Relaxed structures from a DFT study of Si on C's site near the interface of SiO2 on 4H-SiC(11-20)

They can include metastable forms and reference structures, such as a clean host or a free molecule. Learned potentials proposed many of the starting structures, and made any amorphous part.

A periodic cell (C159H8O114Si213, charge -2), relaxed in HSE06:
494
Lattice="10.6618 10.0772 0 -10.6618 10.0772 0 0.455 0.5969 26.1351" pbc="T T T"
C -2.562 12.19 0.544
C 8.101 12.19 0.541
C -4.252 9.521 0.64
C 6.418 9.518 0.624
Si -7.859 10.225 0.635
Si 2.797 10.229 0.629
C -7.835 12.149 0.598
C 2.823 12.151 0.589
Si 4.57 5.19 0.737
C -6.115 7.071 0.659
C 4.552 7.078 0.661
Si -4.322 7.619 0.677
Si 6.345 7.619 0.678
Si -2.549 10.286 0.74
Si 8.118 10.287 0.734
Si 4.57 15.257 0.725
Si 1.023 2.632 0.783
C 0.936 4.528 0.789
C -4.325 4.594 0.831
Si -0.739 5.35 0.801
C -0.609 7.218 0.751
C -9.58 9.512 0.766
C 1.075 9.511 0.751
Si 1.022 12.712 0.776
Si -4.333 12.805 0.79
Si 6.329 12.802 0.78
C 0.934 14.607 0.791
C -4.326 14.675 0.838
Si -0.74 15.429 0.805
C -0.612 17.298 0.757
Si 1.178 7.668 0.894
Si 1.174 17.745 0.909
Si -1.641 2.727 2.15
Si 0.129 0.171 2.236
C -3.388 7.106 2.227
C 7.274 7.107 2.232
Si -1.611 7.769 2.244
C -6.985 9.613 2.202
C 3.674 9.615 2.194
C -1.645 9.656 2.242
C 9.018 9.658 2.24
Si -5.212 10.223 2.182
Si 0.127 10.245 2.23
Si 5.45 10.222 2.169
Si -6.963 12.742 2.198
Si 3.696 12.741 2.188
Si -1.641 12.804 2.151
C 3.685 14.625 2.242
Si -1.613 17.848 2.249
C 0.12 2.054 2.272
C 3.687 4.55 2.252
C -1.633 4.618 2.277
Si -3.41 5.223 2.319
Si 1.915 5.16 2.298
Si -6.94 7.709 2.254
Si 3.722 7.712 2.253
C -5.2 12.112 2.271
C 0.119 12.13 2.265
C 5.461 12.111 2.261
C -1.634 14.696 2.281
Si 1.913 15.236 2.298
Si -3.41 15.302 2.327
C 1.988 7.03 2.374
C 1.988 17.105 2.382
C -4.301 9.615 3.733
C 6.36 9.615 3.725
Si 2.803 10.243 3.748
C -7.866 12.135 3.745
C 2.794 12.135 3.736
C -2.527 12.165 3.726
C 8.135 12.164 3.723
Si 1.016 2.68 3.804
C -4.31 4.57 3.815
C 1.021 4.561 3.823
Si -0.746 5.212 3.813
Si 4.582 5.199 3.793
C -6.044 7.097 3.772
C -0.74 7.113 3.783
C 4.617 7.098 3.772
Si -4.278 7.731 3.77
Si 1.041 7.718 3.827
Si 6.383 7.731 3.775
C -9.63 9.608 3.768
C 1.031 9.608 3.762
Si -7.859 10.243 3.755
Si -2.532 10.272 3.77
Si 8.13 10.271 3.768
Si -4.309 12.759 3.795
Si 1.014 12.755 3.799
Si 6.352 12.757 3.787
C -4.31 14.649 3.824
C 1.019 14.636 3.822
Si -0.748 15.289 3.818
Si 4.581 15.275 3.783
C -0.741 17.191 3.789
Si 1.04 17.795 3.832
Si 0.138 0.168 5.314
C 0.133 2.058 5.328
Si -1.64 2.692 5.296
C -1.637 4.579 5.329
C 3.693 4.574 5.322
Si -3.413 5.207 5.337
Si 1.92 5.204 5.345
C -3.4 7.103 5.304
C 1.929 7.099 5.345
C 7.26 7.104 5.313
Si -6.957 7.723 5.307
Si -1.631 7.734 5.317
Si 3.706 7.724 5.308
C -6.967 9.612 5.289
C -1.643 9.625 5.299
C 3.693 9.613 5.28
C 9.02 9.624 5.299
Si -5.193 10.245 5.292
Si 0.138 10.245 5.311
Si 5.468 10.243 5.287
C -5.195 12.137 5.32
C 0.13 12.135 5.323
C 5.466 12.136 5.311
Si -6.972 12.761 5.299
Si -1.641 12.771 5.299
Si 3.688 12.76 5.29
C -1.639 14.657 5.335
C 3.692 14.65 5.31
Si -3.415 15.286 5.349
Si 1.918 15.279 5.343
C 1.929 17.175 5.346
Si -1.632 17.81 5.324
C -6.066 7.101 6.827
C -0.739 7.107 6.842
C 4.592 7.102 6.832
Si -4.296 7.729 6.837
C -9.631 9.615 6.844
C -4.303 9.617 6.826
C 1.026 9.619 6.842
C 6.359 9.616 6.823
Si -7.855 10.245 6.837
Si 2.805 10.247 6.826
Si 8.134 10.249 6.842
Si -2.529 10.253 6.842
C -7.859 12.139 6.832
C -2.532 12.146 6.836
C 2.799 12.142 6.82
C 8.132 12.143 6.831
Si 4.588 15.284 6.848
Si 1.026 2.687 6.867
C -4.301 4.575 6.857
C 1.031 4.575 6.869
Si -0.742 5.211 6.86
Si 4.585 5.208 6.865
Si 1.037 7.729 6.871
Si 6.365 7.728 6.853
Si -4.307 12.767 6.863
Si 1.022 12.764 6.864
Si 6.355 12.762 6.854
C -4.303 14.655 6.872
C 1.028 14.652 6.868
Si -0.746 15.288 6.869
C -0.739 17.183 6.85
Si 1.037 17.804 6.87
C 3.691 9.62 8.347
C 0.137 2.064 8.4
Si -1.639 2.69 8.382
C -1.631 4.578 8.379
C 3.699 4.576 8.394
Si -3.405 5.209 8.387
Si 1.926 5.211 8.408
C -3.406 7.104 8.36
C 1.924 7.107 8.395
C 7.256 7.106 8.385
Si -6.952 7.723 8.366
Si -1.636 7.732 8.375
Si 3.702 7.73 8.372
C -6.961 9.61 8.363
C -1.643 9.622 8.369
C 9.027 9.618 8.369
Si -5.189 10.248 8.377
Si 5.467 10.245 8.374
Si 0.133 10.253 8.389
C -5.193 12.142 8.394
C 0.13 12.147 8.397
C 5.466 12.142 8.382
Si -6.97 12.765 8.38
Si -1.643 12.77 8.389
Si 3.689 12.77 8.364
C -1.636 14.657 8.392
C 3.701 14.658 8.373
Si -3.412 15.29 8.411
Si 1.925 15.284 8.402
C 1.936 17.179 8.386
Si -1.63 17.806 8.39
Si 0.14 20.325 8.388
Si 1.031 2.691 9.948
C -4.288 4.578 9.915
C 1.041 4.577 9.933
Si -0.731 5.214 9.91
C -6.054 7.098 9.879
C -0.749 7.107 9.889
C 4.59 7.102 9.888
Si -4.283 7.729 9.901
Si 1.014 7.737 9.927
Si 6.368 7.73 9.937
C -9.625 9.616 9.914
C -4.3 9.617 9.906
C 1.017 9.631 9.914
C 6.361 9.62 9.901
Si -7.853 10.235 9.906
Si -2.523 10.249 9.917
Si 8.136 10.247 9.912
Si 2.793 10.274 9.884
C -7.863 12.119 9.891
C -2.532 12.144 9.922
C 8.134 12.144 9.911
C 2.789 12.161 9.873
Si -4.307 12.769 9.947
Si 1.021 12.771 9.948
Si 6.355 12.764 9.931
C -4.296 14.658 9.944
C 1.035 14.658 9.934
Si -0.738 15.287 9.927
Si 4.599 15.282 9.914
C -0.714 17.18 9.903
Si 1.051 17.803 9.922
Si 4.586 5.211 9.951
Si -1.633 2.7 11.447
C -1.61 4.585 11.433
Si -3.386 5.214 11.445
C -3.37 7.109 11.417
C 1.871 7.111 11.443
C 7.325 7.107 11.436
Si -6.938 7.707 11.413
Si -1.6 7.735 11.441
Si 3.618 7.806 11.358
C -6.961 9.595 11.439
C -1.634 9.62 11.44
C 9.052 9.627 11.424
C 3.665 9.676 11.376
Si -5.198 10.247 11.449
Si 5.454 10.253 11.449
Si -6.985 12.736 11.43
Si 3.679 12.759 11.424
C 3.713 14.645 11.436
C 1.952 17.177 11.441
Si -1.58 17.814 11.445
C 0.136 2.081 11.502
C 3.691 4.519 11.45
Si 1.942 5.222 11.477
Si 0.151 10.252 11.485
C -5.2 12.135 11.48
C 0.126 12.156 11.504
C 5.461 12.154 11.461
Si -1.641 12.764 11.466
C -1.62 14.653 11.455
Si -3.402 15.29 11.488
Si 1.946 15.281 11.469
Si 0.15 20.336 11.458
C -5.993 7.032 12.874
Si -4.265 7.736 12.932
C 6.406 9.697 12.945
C -7.911 12.088 12.908
C 2.75 12.128 12.883
C -4.259 4.585 12.984
C 1.095 4.622 13.039
Si -0.695 5.234 12.954
C -0.715 7.11 12.972
Si 6.528 7.824 12.99
C -4.33 9.624 12.975
C 1.033 9.619 13.009
Si -7.876 10.217 12.975
Si -2.54 10.215 12.983
Si 2.828 10.238 13.015
Si 8.141 10.255 12.957
C -2.547 12.105 12.997
C 8.127 12.149 12.966
Si -4.302 12.743 13.048
Si 6.36 12.78 13.011
C -4.255 14.608 13.035
C 1.096 14.694 13.036
Si 4.616 15.227 12.985
Si -0.694 15.304 12.965
C -0.674 17.186 12.98
Si 1.098 17.812 12.993
C 1.026 19.689 12.989
Si 1.042 2.731 13.061
Si 4.575 5.008 13.059
Si 1.08 7.746 13.066
Si 1.047 12.791 13.058
Si 4.457 7.191 13.288
Si -1.663 2.734 14.422
Si -6.785 7.665 14.374
C 9.04 9.563 14.436
Si 3.592 12.601 14.433
Si -1.649 12.797 14.442
C -1.62 4.608 14.458
Si -3.367 5.3 14.471
C -3.395 7.159 14.479
C 7.362 7.17 14.544
Si -1.638 7.693 14.487
C -6.922 9.505 14.471
C -1.633 9.545 14.458
C 3.751 9.793 14.452
Si 0.102 10.187 14.537
Si 5.451 10.267 14.516
C 5.409 12.163 14.521
Si -7.099 12.589 14.468
C -1.599 14.683 14.48
Si -3.365 15.389 14.509
C 2.097 17.271 14.511
Si -1.567 17.781 14.526
Si 0.071 20.301 14.49
C 0.083 2.04 14.59
C 3.681 4.379 14.644
Si 1.996 5.332 14.613
Si -5.192 10.204 14.566
C -5.285 12.093 14.572
C 0.093 12.097 14.598
C 3.753 14.568 14.551
Si 2.033 15.381 14.573
C 1.899 7.203 14.674
Si 3.599 8.147 15.213
H 8.529 9.941 15.329
H -2.132 9.916 15.36
H -7.773 11.959 15.62
O -5.893 7.253 15.715
O 6.313 9.546 15.745
H 2.87 12.286 15.673
O -4.226 5.029 15.834
O 0.941 4.97 15.812
O -0.984 6.903 15.819
O -7.567 9.443 15.786
O -4.446 9.447 15.823
O 5.525 12.783 15.836
O -4.25 15.075 15.848
O 1.017 15.104 15.811
O -0.834 17.002 15.826
O 0.606 19.551 15.84
Si -0.647 5.294 15.897
O 0.567 9.471 15.929
O 8.465 12.408 15.939
O -5.161 12.734 15.874
Si 5 14.35 15.947
Si -0.586 15.385 15.893
Si 1.805 18.47 15.933
O 0.339 2.395 15.997
Si -4.36 7.803 15.951
Si 6.408 7.918 15.994
O -2.173 12.421 15.971
O 0.368 12.512 15.982
Si -5.676 14.318 15.99
O 4.891 7.399 16.059
Si 1.375 8.085 16.252
O 2.855 8.546 16.669
Si -0.98 2.796 16.924
Si -0.933 12.892 16.931
O -1.081 4.412 17.2
O -1.006 14.511 17.209
O 1.671 17.693 17.336
O 4.35 4.559 17.432
O -3.746 7.481 17.428
O 7.183 7.616 17.41
O 4.367 14.648 17.398
O 0.902 7.313 17.629
O -0.995 2.082 18.344
O -0.932 12.167 18.346
Si -3.557 8.113 18.913
Si 7.137 8.169 18.924
Si 1.665 17.862 18.933
O -2.145 8.907 19.003
Si 4.52 14.312 18.954
Si -6.202 14.397 19.006
Si 1.431 7.723 19.097
O 5.674 8.855 19.079
O -4.881 9.02 19.145
O 8.477 9.081 19.113
O 3.029 7.959 19.266
O -7.439 8.052 19.274
O -6.595 12.884 19.342
O 3.942 12.861 19.279
O 0.532 18.958 19.313
O 6.078 14.341 19.363
O 0.524 9.009 19.509
O 3.64 10.382 19.545
O -4.676 14.595 19.481
O -6.987 10.442 19.662
O 3.485 5.291 19.824
Si 4.217 8.917 19.775
O 3.716 15.381 19.841
O 1.355 16.527 19.808
Si -1.331 2.146 19.915
Si -6.314 9.022 19.877
Si -1.394 12.265 19.882
O -2.935 12.699 20.002
Si -0.863 19.351 20.036
O -3.509 7.073 20.147
O 7.269 7.125 20.15
Si -0.962 9.284 20.059
O 1.171 6.509 20.153
Si 3.264 11.76 20.213
O 7.775 12.523 20.178
O 1.727 2.048 20.274
Si -7.352 11.845 20.279
O 1.676 12.032 20.273
O -1.172 10.811 20.503
O 9.784 10.808 20.506
Si -3.829 13.865 20.645
O -0.489 3.249 20.738
O -0.511 13.301 20.749
Si 6.849 13.746 20.651
Si 2.444 15.769 20.749
Si 2.354 5.699 20.898
O -2.971 4.857 21.329
Si 0.976 13.051 21.306
Si 0.969 2.975 21.356
O -1.071 8.47 21.436
O 4.449 8.623 21.358
O -6.101 8.65 21.434
O 1.749 14.463 21.376
O -2.929 14.985 21.359
O -0.92 18.541 21.424
O 1.714 4.382 21.558
Si -3.527 6.342 21.586
Si -3.465 16.482 21.586
O 3.73 11.78 21.762
O -6.94 11.884 21.837
O -4.81 13.305 21.776
O 5.793 13.283 21.759
O 2.991 16.677 21.983
O 5.678 6.433 22.146
O 3.044 6.53 22.105
O -5.045 6.353 22.161
Si -6.293 7.356 22.381
Si 4.389 7.381 22.381
Si 4.975 12.243 22.656
Si -5.653 12.306 22.691
O -2.532 17.107 22.747
O 0.973 2.256 22.821
O -2.603 6.979 22.752
O 1.009 12.397 22.798
Si -1.66 18.456 22.844
Si -1.749 8.342 22.873
O -4.783 11.012 23.04
O 5.894 10.985 23.019
O -2.75 9.544 23.23
O 7.998 9.593 23.168
O -6.303 7.865 23.912
O 4.412 7.924 23.903
O -0.575 8.267 23.993
Si -3.501 10.75 23.98
Si 7.188 10.745 23.952
O -2.591 12.094 23.969
O 8.069 12.106 23.961
O 4.485 12.949 24.017
O -0.519 18.366 23.992
O -0.62 3.761 24.083
O -6.111 13.014 24.054
O -0.63 13.84 24.076
Si 0.852 3.107 24.189
Si 0.854 13.216 24.178
O 2.218 3.989 24.371
O 2.213 14.109 24.365
O -3.065 4.555 24.464
O -3.067 14.631 24.47
Si -2.017 3.299 24.778
Si -2.021 13.373 24.78
Si 3.638 3.665 25.146
Si 3.634 13.731 25.125
Si -6.715 8.337 25.387
Si 3.964 8.352 25.382
Si -0.371 8.972 25.426
O -4.202 10.503 25.442
O 6.483 10.472 25.411
Si -0.356 19.058 25.433
Si -2.89 5.787 25.53
O -3.213 7.407 25.487
O 7.453 7.406 25.489
O 0.958 9.945 25.544
O -6.801 9.973 25.494
O 3.869 9.988 25.492
O 4.331 15.148 25.538
Si -2.889 15.864 25.535
O 4.307 5.095 25.558
O -1.519 10.108 25.557
O 9.154 10.113 25.551
O 0.765 12.527 25.644
O 0.971 20.028 25.559
O 0.757 2.438 25.663
O -1.283 5.645 25.701
O 2.477 7.745 25.71
H 6.013 12.97 25.743
O -1.281 15.721 25.704
O 2.462 17.812 25.724
H -4.651 12.979 25.757
H 1.914 5.523 26.053
H 1.912 15.603 26.055
